At the r²SCAN on r²SCAN+rVV10 geometries level, a Cl atom (bonded to 2 Zn of the surface) of reacted SiMe3Cl (split into C3H9Si (on O) and Cl (on Zn)) on bare (101̄0) facet of hexagonal wurtzite ZnO (surface coverage 0.75 nm⁻²) (remark: other products may be lower) shows a Q_Bader of Cl (ground state) of -0.62 e, a Bader charge of Cl with the core hole (hole charge included) of 0.05 e and a Bader electrons gained by the adsorbate upon core-hole creation (overestimates the charge transfer) of 0.29.
According to HSE06 on r²SCAN geometries, an O atom (bonded to 1 In, 1 Ga and 2 Zn; 2.87 Å from the defect) at an O vacancy holding one H (charge +1; as H on metal; the missing O was bonded to 1 In, 1 Ga and 2 Zn; nearest metals Ga at 1.9 Å, Zn at 2.3 Å, In at 2.5 Å, Zn at 2.6 Å and Ga at 3.2 Å) in non-crystalline In–Ga–Zn oxide with [In]:[Ga]:[Zn] = 3:2:1 (remark: such values missed their lab check; a learned potential made the glass; includes a lasting rearrangement of the glass) has a ¹⁷O NMR quadrupolar coupling parameter C_Q of -2.03 MHz.